Crystal; Symmetry; System; Functional; Remark; Result
gas-phase reaction CoCp2 → Co + [CH]1[CH][CH][CH]([CH]2[CH][CH][CH][CH]2)[CH]1; -; -; PBE0-D3(BJ); "a ground state's spin is unsure; a bond opens before this saddle, over an unknown barrier"; "absolute value of the TS imaginary frequency 504 1/cm; shortest Co-C distance in the transition state (breaking bond) 2.266 Å; longest Co-C distance in the transition state (breaking bond) 2.595 Å; d(C–C) at the saddle point for the bond being formed 1.948 Å"
Rh; Fm-3m; randomly placed Si atoms on Rh sites, 12.0 per 100 lattice sites; DFT-PBEsol; -; N(EF) 1.1 states/(eV atom)
clean RuAl(110); -; Ta atom (bonded to 5 Cl, and to Al of the surface) of intact adsorbed TaCl5, 1.00 nm⁻² coverage; r2SCAN on r2SCAN+rVV10 geometries; at best metastable, as a reacted form is lower; "net Bader charge of the tantalum atom in the ground state 1.86 e; Q_Bader of Ta (final state, incl. core-hole charge) 1.30 e; adsorbate's uptake of Bader electrons in response to core ionisation (overstates the charge transfer) 1.27"
gaseous TeMe(NCO); -; name: (isocyanato)(methyl)tellurium; ωB97M-V//ωB97X-D3(BJ); not checked against measurements; "vertical ionization energy 8.30 eV; adiabatic IE 8.18 eV; EA (vertical) 0.15 eV; EA_ad 1.41 eV; vertical detachment energy of the anion 2.78 eV"